Simulation summary

[r2SCAN+rVV10] Lu(0001)/Si(111), coincidence cell 2: minimum distance across the interface d_min = 2.77 Å, interface dipole potential = -0.746 eV
[r2SCAN+rVV10] K(110)/K2Pt(110): minimum distance across the interface d_min = 3.13 Å, interface dipole potential = 0.243 eV
[r2SCAN+rVV10] RhSi(111)/Bi2O2Se(112): minimum distance across the interface d_min = 1.69 Å, interface dipole potential = 1.36 eV
[r2SCAN+rVV10] InTe(100)/BaAgP(10-10): minimum distance across the interface d_min = 2.85 Å, interface dipole potential = 0.742 eV
[r2SCAN+rVV10] Ti2AlN(0001)/ZnGeO3(0001): minimum distance across the interface d_min = 2.34 Å, interface dipole potential = 2.04 eV
[r2SCAN+rVV10] Pm-3m PrCd(100) on P-3m1 SrMg2As2(10-11), fit 3: minimum distance across the interface d_min = 3.05 Å, interface dipole potential = 0.631 eV
[r2SCAN+rVV10] β-W(111)/Bi2Se3(0001): minimum distance across the interface d_min = 2.50 Å, interface dipole potential = -0.567 eV
[r2SCAN+rVV10] rhombohedral LaAlO3(01-12)/TiO2(112) [I4_1/amd]: minimum distance across the interface d_min = 1.81 Å
[r2SCAN+rVV10] Fm-3m LaMg3(110) on Pnma Cd2GeAs4(001), fit 3: minimum distance across the interface d_min = 2.60 Å, interface dipole potential = -0.796 eV
[r2SCAN+rVV10] Mo3Ge(100)/BaS(100): minimum distance across the interface d_min = 2.44 Å, interface dipole potential = 1.69 eV
[r2SCAN+rVV10] NbPd3(001)/CaMg2N2(10-11): minimum distance across the interface d_min = 1.89 Å, interface dipole potential = 2.84 eV
[r2SCAN+rVV10] TiN(100)/NbRuSb(110): minimum distance across the interface d_min = 2.29 Å, interface dipole potential = -1.29 eV
[r2SCAN+rVV10] BaO2(001)/ZnAl2O4(100): minimum distance across the interface d_min = 1.82 Å
[r2SCAN+rVV10] Ag(110)/Li2CeP2(0001): minimum distance across the interface d_min = 2.44 Å, interface dipole potential = 1.24 eV
[r2SCAN+rVV10] Fm-3m Ir(100) on I41/amd HfSiO4(101): minimum distance across the interface d_min = 2.17 Å, interface dipole potential = 1.75 eV
[r2SCAN+rVV10] Nb3Pt(100)/Sb2Se3(100): minimum distance across the interface d_min = 2.46 Å, interface dipole potential = -0.535 eV
[r2SCAN+rVV10] TaRu(101)/GaP(110): minimum distance across the interface d_min = 2.41 Å, interface dipole potential = 0.259 eV
[r2SCAN+rVV10] Fd-3m Ti2C(110) on F-43m BN(110): minimum distance across the interface d_min = 1.87 Å, interface dipole potential = -1.30 eV
[r2SCAN+rVV10] NbP(101)/CaCO3(21-34): minimum distance across the interface d_min = 2.13 Å, interface dipole potential = 1.15 eV
[r2SCAN+rVV10] Ag(100)/La2SiO5(010), coincidence cell 3: minimum distance across the interface d_min = 2.21 Å, interface dipole potential = 0.811 eV
[r2SCAN+rVV10] Ag(111)/4H SiC(11-20), coincidence cell 2: minimum distance across the interface d_min = 2.25 Å, interface dipole potential = -0.617 eV
[r2SCAN+rVV10] Nb(110)/AgAuF4(100): minimum distance across the interface d_min = 2.05 Å, interface dipole potential = -1.47 eV
[r2SCAN+rVV10] Pm-3m ScPt3(100) on Pnnm RuSb2(010), fit 2: minimum distance across the interface d_min = 2.57 Å, interface dipole potential = 0.542 eV
[r2SCAN+rVV10] tetragonal ZrO2(100)/SiO2(100) [P4_12_12], coincidence cell 2: minimum distance across the interface d_min = 1.62 Å
[r2SCAN+rVV10] TiAl3(112)/LiNbO3(11-20): minimum distance across the interface d_min = 1.80 Å, interface dipole potential = -0.206 eV
[r2SCAN+rVV10] ZrMo2(111)/cubic ZrO2(111): minimum distance across the interface d_min = 2.15 Å, interface dipole potential = -0.277 eV
[r2SCAN+rVV10] Au(100)/KNdTe2(10-11), coincidence cell 2: minimum distance across the interface d_min = 2.74 Å, interface dipole potential = 1.52 eV
[r2SCAN+rVV10] NbP(103)/Ag2ZnSiS4(010): minimum distance across the interface d_min = 2.26 Å, interface dipole potential = -0.155 eV
[r2SCAN+rVV10] P6/mmm CoSn(10-10) on I-42d AgGaSe2(110), fit 2: minimum distance across the interface d_min = 2.30 Å, interface dipole potential = -0.600 eV
[r2SCAN+rVV10] monoclinic MoO2(10-1)/AlGaAs2(100) [zincblende (110)]: minimum distance across the interface d_min = 1.76 Å, interface dipole potential = -0.188 eV
[r2SCAN+rVV10] SrTiN2(001)/Si(100), coincidence cell 2: minimum distance across the interface d_min = 1.75 Å, interface dipole potential = -2.49 eV
[r2SCAN+rVV10] CuAl(11-2)/Ba2ZnN2(110): minimum distance across the interface d_min = 1.90 Å, interface dipole potential = 2.29 eV